Within r²SCAN+U, a random alloy of Sr0.625Ca0.375V3O7 (space group Pnma) is found to have an average nearest-neighbor distance d(Sr–O) of 2.55 Å and an average nearest-neighbor distance d(Ca–O) of 2.45 Å.

A randomly substituted solid solution of IrAl<sub>0.733</sub>Sc<sub>0.267</sub> (space group Pm-3m) was studied in r²SCAN, where its average nearest-neighbor distance d(Ir–Al) equals 2.63 Å and its average nearest-neighbor distance d(Ir–Sc) equals 2.69 Å.